We ran r²SCAN+D3(BJ) on ZnGa<sub>2</sub>Te<sub>4</sub> (No. 166) and found that its V/N is 30 A^3/atom.
We ran GFN1-xTB (tight binding) on ordered Si<sub>0.5</sub>Ge<sub>0.5</sub> (No. 95) (uniaxial strain ∥ [001]: +1.2%) and found that its V/N is 23 A^3/atom.